Computed values

Task: estimate the PBE result for a freestanding sheet of SnCuO2 (+2.4% in-plane uniaxial strain perpendicular to the shortest lattice vector).
Answer: 2D uniaxial stress σ (positive in tension) 1.213 N/m